Computed values

crystal, system, functional, remark, Al 2p3/2 final-state shift vs. the substrate line [eV]
AlN(0001) with 3/4 ML of F (1 ML = one per top-layer Al atom), "surface Al atom (bonded to F and 3 N; 1.7 Å below the adsorbate-free surface's top heavy atom) beside intact adsorbed NH3, at a coverage of 1.00/nm²", r2SCAN ΔSCF on r2SCAN+rVV10 geometries, "its lab check passed, but had no case like this; the slab has an unscreened polarization field; a bond of the surface opens", 0.41